{"formula": "amorphous Si66La34 oxide", "xc": "r2SCAN+rVV10", "remark": "a learned potential made the glass; this method failed its lab check; its conductivities tend to be low", "thermal conductivity at 600 K from Allen-Feldman theory [W/(m K)]": 0.761}
{"formula": "Ge–As–Te–Se glass (34 at.% Ge, 30 at.% As, 22 at.% Te and 14 at.% Se)", "xc": "r2SCAN+rVV10", "remark": "a learned potential made the glass; this method failed its lab check; its conductivities tend to be low", "thermal conductivity at 100 K from Allen-Feldman theory [W/(m K)]": 0.150, "thermal conductivity at 150 K from Allen-Feldman theory [W/(m K)]": 0.159, "thermal conductivity at 200 K from Allen-Feldman theory [W/(m K)]": 0.163, "thermal conductivity at 250 K from Allen-Feldman theory [W/(m K)]": 0.165, "thermal conductivity at 400 K from Allen-Feldman theory [W/(m K)]": 0.167, "thermal conductivity at 500 K from Allen-Feldman theory [W/(m K)]": 0.167}